DFT results

CHCHC* → CHC* + CH* on Ru(10$\bar{1}$1) | harmonic transition-state theory on rev-vdW-DF2 (remark: this method missed its lab check on barriers) | log10 k$_{fwd}$ (s⁻¹) at 200 °C 7.8 | log10 k$_{fwd}$ (s⁻¹) at 300 °C 8.7 | log10 k$_{fwd}$ (s⁻¹) at 400 °C 9.4 | common logarithm of the rate constant of the back reaction in s⁻¹ per site, at 300 °C and unit coverages 2.0
CH$_3$C* dissociation into CH$_3$* and C* on Mo(110) | harmonic transition-state theory on optB88-vdW//rev-vdW-DF2 (remark: the same calculation in rev-vdW-DF2 missed its lab check on barriers) | log10 k$_{fwd}$ (s⁻¹) at 200 °C -2.9 | log10 k$_{fwd}$ (s⁻¹) at 300 °C -0.2 | log10 k$_{fwd}$ (s⁻¹) at 400 °C 1.7 | common logarithm of the rate constant of the back reaction in s⁻¹ per site, at 300 °C and unit coverages 0.0
CH$_2$CNH(ads) → CHCNH(ads) + H(ads) on the Rh(111) surface | harmonic transition-state theory on RPBE//rev-vdW-DF2 | log10 k$_{fwd}$ (s⁻¹) at 200 °C 6.8 | log10 k$_{fwd}$ (s⁻¹) at 300 °C 8.0 | log10 k$_{fwd}$ (s⁻¹) at 400 °C 8.8 | common logarithm of the rate constant of the back reaction in s⁻¹ per site, at 300 °C and unit coverages 7.9 | log10 of the reactive sticking coefficient at 300 °C -0.3
reaction of adsorbed cyclo[CH(O)CH$_2$CH$_2$CHCHCH$_2$CH$_2$CH] with adsorbed O to adsorbed cyclo[CCH(O)CH$_2$CH$_2$CHCHCH$_2$CH$_2$] and OH on Ir(111) | harmonic transition-state theory on optB88-vdW//rev-vdW-DF2 (remark: the same calculation in rev-vdW-DF2 missed its lab check on barriers) | log10 of the forward rate constant in site⁻¹ s⁻¹ at 200 °C and unit coverages 2.9 | log10 of the forward rate constant in site⁻¹ s⁻¹ at 300 °C and unit coverages 4.7 | log10 of the forward rate constant in site⁻¹ s⁻¹ at 400 °C and unit coverages 6.1 | common logarithm of the rate constant of the back reaction in s⁻¹ per site, at 300 °C and unit coverages 3.2
*SiI$_2$CH$_3$ → *CH$_3$ + *SiI$_2$ on the Si-terminated (112) facet of tetragonal-phase MoSi$_2$ | harmonic transition-state theory on RPBE//rev-vdW-DF2 (remark: only an estimate, as no saddle converged) | log10 k$_{fwd}$ (s⁻¹) at 200 °C -0.7 | log10 k$_{fwd}$ (s⁻¹) at 300 °C 1.7 | log10 k$_{fwd}$ (s⁻¹) at 400 °C 3.4